Q: What does GGA-PBEsol give for cubic ordered TiRhAs₀.₇₅P₀.₂₅ [P-43m, cubic]?
A: The electron band mass is 0.59 mₑ.

Task: estimate the HSE06 hybrid DFT result for a (11-20) film of CaLaPd4Ga2 (about 9 Å thick) (remark: doubtful: this k-mesh is coarse for a metal).
Answer: work function φ 3.54 eV

Task: estimate the rVV10 result for trigonal zirconium tungstate [P-3m1, trigonal].
Answer: ΔE_f -2.64 eV atom⁻¹

Q: What does HSE06 hybrid DFT give for As at the Te position (site 2 of 3) in monoclinic In₄HgTe₃ [P2/c, monoclinic] (1 in 12) (remark: doubtful: it includes the strain energy of another functional's geometry)?
A: The substitutional energy is 0.61 eV.

Task: estimate the GGA-PBEsol result for Sn4GeTe5 [I4] (remark: without LO-TO splitting).
Answer: highest optical phonon frequency at Γ 116 cm-1

Q: What does r2SCAN meta-GGA give for a neutral Se vacancy defect in cubic Na₃NbSe₄ [I-43m, cubic] (32-atom cell) (remark: doubtful: the run may have ended in a false, metastable or unconverged electronic or spin state)?
A: The M_tot per cell is 2 μ_B and the highest spin magnetic moment among all atomic sites is 1.063 μ_B.

Task: estimate the PET-OMat-S (machine-learned potential) result for SrPdSb [P63/mmc].
Answer: ΔE_f -0.90 eV atom⁻¹

Task: estimate the DFT-LDA result for rhombohedral LiAg₂BiCl₆ [R3, rhombohedral].
Answer: calculated widest band gap in the vicinity of the Fermi level 2.737 eV and calculated ε(lowest unoccupied) − ε(highest occupied) 2.737 eV

Task: estimate the GGA-PBEsol result for Ru at the In position (11-fold site) in trigonal Ni₂In₃ [P-3m1, trigonal] (1 in 18).
Answer: substitutional energy 1.67 eV

Q: What does HSE06 hybrid DFT give for Fe at the Bi position in cubic Ba₄ScBi₃O₁₂ [Im-3m, cubic] (1 in 6) (remark: doubtful: the cells may differ in a second way, such as a distortion that only some of them made, so their differences needn't come from the stated change)?
A: The density of electronic states g(E) within roughly 0.4 eV on either side of the Fermi level is 0.018 states/eV per atom.

Task: estimate the GGA-PBEsol result for tetragonal Li₂AcBS₄ [I-42m, tetragonal].
Answer: hole eff. mass (directional harmonic avg.) 0.733 mₑ, Voigt–Reuss–Hill shear modulus 35.01 GPa, VRH-averaged elastic modulus E 89.57 GPa, elastic stiffness constant C11 120.1 GPa and elastic stiffness constant C12 43.42 GPa

Q: What does optB88-vdW give for tetragonal PtCu₄ [I4/m, tetragonal] (remark: doubtful: it includes the strain energy of another functional's geometry)?
A: The ΔE_f is -0.08 eV atom⁻¹.

Q: What does r2SCAN meta-GGA give for LuScInF7 [Immm]?
A: The atomic volume is 15.4 Å3/atom.

When MoCo3 (P63/mmc) is measured, a = 5.12, c = 4.11 Å (D0_19).
Q: What does r2SCAN meta-GGA give for D019 MoCo₃?
A: The a-axis lattice constant is 5.048 Å and the c is 4.114 Å.

Q: What does PBEsol+DMFT give for tetragonal NbRh₂Zn [I4/mmm, tetragonal]?
A: The maximum long-time d-shell magnetic moment in the paramagnetic phase is 0.076 μ_B, the maximum instantaneous local moment of a d shell is 1.701 μ_B and the ratio of the quasiparticle effective mass to the band mass is 1.109.

Q: What does GGA-PBEsol give for a neutral N vacancy defect (next to 3 Mo and 3 W) in hexagonal TaW₄MoN₆ [P-6m2, hexagonal] (48-atom cell)?
A: The density of electronic states g(E) within roughly 0.4 eV on either side of the Fermi level is 0.426 states/eV per atom.